Calculated properties

ordered Sn0.375Si0.125Ge0.5 in P-43m was studied in r2SCAN meta-GGA, where its DOS near E_F (about ±0.4 eV) equals 0.040 states/eV per atom.

Within DFT-LDA, BaAu5 in P6/mmm is found to have a DOS near E_F (about ±0.4 eV) of 0.387 states/eV per atom.

Ta5Ge3 in Fmmm was studied in r2SCAN meta-GGA, where its DOS near E_F (about ±0.4 eV) equals 0.351 states/eV per atom.

Bi substituting for Sb in CuMnSb in I-4m2 (1 in 8) was studied in r2SCAN meta-GGA, where its DOS near E_F (about ±0.4 eV) equals 0.192 states/eV per atom, its net magnetic moment of the simulation cell (spin only) equals 0.013 μB and its maximum local spin moment equals 4.170 μB.

NiAgIn4 in I422 was studied in r2SCAN meta-GGA, where its DOS near E_F (about ±0.4 eV) equals 0.443 states/eV per atom and its formation energy referenced to the I4/mcm phases of AgIn2 and NiIn2 equals 54.45 meV per atom.

Within WC, IrCu2Al3 in Cmmm is found to have a DOS near E_F (about ±0.4 eV) of 0.252 states/eV per atom.

Within r2SCAN meta-GGA, a neutral missing Hf atom in TiHfCN in R3m (64 atoms/cell) (remark: doubtful) is found to have a DOS near E_F (about ±0.4 eV) of 0.191 states/eV per atom.

A 2D sheet of TaWTeS3 was studied in DFT (PBEsol), where its DOS near E_F (about ±0.4 eV) equals 0.523 states/eV per atom and its ΔE_mix vs. isostructural 2D TaWS4 and 2D TaWTe4 equals 2.301 meV per atom.

Within optB88-vdW, TaWSe4 in C2/m (remark: doubtful) is found to have a DOS near E_F (about ±0.4 eV) of 0.461 states/eV per atom.

ordered Sn1.5Si0.5GeC in P3m1 was studied in DFT (PBEsol), where its DOS near E_F (about ±0.4 eV) equals 0.211 states/eV per atom.

A neutral S antisite on the Ni site (4-fold site) in Ni3S4 in I41/amd (28 atoms/cell) was studied in DFT (PBEsol), where its DOS near E_F (about ±0.4 eV) equals 0.533 states/eV per atom.

NaTa2O6 in Fd-3m was studied in DFT (PBEsol), where its DOS near E_F (about ±0.4 eV) equals 0.545 states/eV per atom.

A neutral Y-on-I antisite in a sheet of YCI (24-atom cell) was studied in DFT (PBE), where its DOS near E_F (about ±0.4 eV) equals 0.387 states/eV per atom.

Within r2SCAN meta-GGA, a neutral Pd antisite on the Co site (site 2 of 5) in Co5Pd in Cm (36 atoms/cell) is found to have a DOS near E_F (about ±0.4 eV) of 0.795 states/eV per atom, a spin polarisation of the electronic states near the Fermi level of -67.42 %, a net magnetic moment of the simulation cell (spin only) of 54 μB and a maximum local spin moment of 1.980 μB.

Within DFT-LDA, Ti5Ga4 in P63/mcm is found to have a DOS near E_F (about ±0.4 eV) of 1.060 states/eV per atom.

Within DFT-LDA, L12-ordered NiPt3 is found to have a DOS near E_F (about ±0.4 eV) of 1.479 states/eV per atom, a spin polarisation of the electronic states near the Fermi level of -23.06 % and a maximum local spin moment of 0.608 μB.